Calculated properties

According to r2SCAN, FeCo4 (space group I4/mmm) (remark: metallic, and in good metals electrons carry most of the heat) has a B/G of 1.89, a longitudinal wave velocity of 6.28 km/s, a shear sound velocity of 3.50 km/s, an average sound speed v_avg of 3.90 km/s, a Debye temperature (ΘD) of 519 K and a minimum lattice thermal conductivity of 1.5 W/(m·K). At the r2SCAN level, YAuGa (space group P63/mmc) shows an average QTAIM atomic volume of Y of 15.4 Å³, an average QTAIM atomic volume of Au of 28.1 Å³ and an average QTAIM atomic volume of Ga of 18.9 Å³. According to r2SCAN+rVV10, monoclinic Sr2NaSbBr8 (space group P2/m, no. 10) has a calculated smallest direct band-gap energy Eg,dir of 2.85 eV and a calculated energy gap including spin-orbit interaction of 2.72 eV. At the r2SCAN+U+rVV10 level, monoclinic VRb2I4Br2 (space group C2/m, no. 12) shows an average spin moment per V atom including induced moments of 1 μ_B.